formula; space group; method; density of states at the Fermi energy [states/eV per atom]
La3PTe2; I4/mmm; r²SCAN; 0.361